An F atom (bonded to Ti of the surface; F-surface Ti 1.81 Å) of reacted NF3 (split into NO (with O from the slab, with no bond to the surface) and 3 × F (on Ti)) on bare anatase TiO2(101) (coverage 0.86 per nm²) was studied in r²SCAN+rVV10 (remark: other products may be lower), where its Δz above the uppermost heavy atom of the adsorbate-free surface equals 1.2 Å.